Computed values

HfPd₃Al₂ (space group #164), Pd-site Au (Au(Pd)) (next to 7 Al, 1 Hf and 6 Pd), 1 in 18; r2SCAN meta-GGA; length of lattice vector a: 4.443 Å; lattice parameter c: 11.04 Å; doped-site bond distance d_avg, averaged over the 14 nearest neighbours: 2.901 Å; lattice volume change on a per-atom basis: 0.575 %
CaPd2GeSi (space group I4mm), Al substituting for Si, 1 in 5; r2SCAN meta-GGA; length of lattice vector a: 4.244 Å; lattice parameter c: 10.09 Å; doped-site bond distance d_avg, averaged over the 5 nearest neighbours: 2.494 Å; lattice volume change on a per-atom basis: 0.887 %
monoclinic Ag₂CO₃, Ag-site Ru (Ru(Ag)), 1 in 12; r2SCAN meta-GGA; length of lattice vector a: 3.170 Å; length of lattice vector b: 9.654 Å; lattice parameter c: 4.915 Å; doped-site bond distance d_avg, averaged over the 3 nearest neighbours: 2.196 Å; lattice volume change on a per-atom basis: -0.085 %
UCo (space group I213); DFT (PBEsol); length of lattice vector a: 6.219 Å; calculated density: 16.40 g/cc; mean nearest-neighbour (NN) spacing: 2.555 Å; minimum atomic pair distance r_min: 2.555 Å; vs experimental value: a = 6.355 Å (UCo type, bcc), density = 15.37 g/cm³ (body-centered cubic)
Nb2Ru6B (space group Fm-3m); r2SCAN meta-GGA; length of lattice vector a: 7.902 Å; calculated density: 10.81 g/cc; mean nearest-neighbour (NN) spacing: 2.220 Å; minimum atomic pair distance r_min: 2.056 Å
WMo₃Se₆Te₂ (space group #25), Te-site Sb (Sb(Te)), 1 in 4; r2SCAN+D3(BJ); length of lattice vector a: 3.337 Å; length of lattice vector b: 13.45 Å; lattice parameter c: 5.806 Å; doped-site bond distance d_avg, averaged over the 3 nearest neighbours: 2.770 Å; lattice volume change on a per-atom basis: -0.211 %
Ca₂CdAsSb (space group #36); r2SCAN meta-GGA; length of lattice vector a: 4.434 Å; length of lattice vector b: 16.58 Å; lattice parameter c: 7.611 Å
TaW₂MoP₄ (space group #156), P-site B (B(P)) (next to 3 Mo and 3 W), 1 in 16; r2SCAN meta-GGA; length of lattice vector a: 3.234 Å; lattice parameter c: 12.86 Å; doped-site bond distance d_avg, averaged over the 6 nearest neighbours: 2.364 Å; lattice volume change on a per-atom basis: -1.432 %
MgHgZn4Te6 (space group Cm); r2SCAN meta-GGA; length of lattice vector a: 16.41 Å; length of lattice vector b: 4.398 Å; lattice parameter c: 10.53 Å
HgZn2SSe2 (space group Imm2), As substituting for Se (next to 4 Zn), 1 in 10; r2SCAN meta-GGA; length of lattice vector a: 3.997 Å; length of lattice vector b: 4.067 Å; lattice parameter c: 17.46 Å; doped-site bond distance d_avg, averaged over the 4 nearest neighbours: 2.393 Å; lattice volume change on a per-atom basis: -0.160 %
MgCd2Cu (space group Fmmm); r2SCAN meta-GGA; length of lattice vector a: 6.012 Å; length of lattice vector b: 6.065 Å; lattice parameter c: 7.842 Å; calculated density: 7.263 g/cc; mean nearest-neighbour (NN) spacing: 2.899 Å; average bond length from Cd to its 12 closest atoms: 2.939 Å
TiMo₃Ge₇Si (space group #6); r2SCAN meta-GGA; length of lattice vector a: 6.356 Å; length of lattice vector b: 3.431 Å; lattice parameter c: 8.646 Å